DFT results

Compound, Symmetry, Theory, Theoretical band gap [eV]
Co5CuIn6, Cmmm, PBEsol+DMFT, 0.00
monoclinic ordered Sr0.25Ca0.75GeO3, "Pm, No. 6", PBEsol+D3, 1.80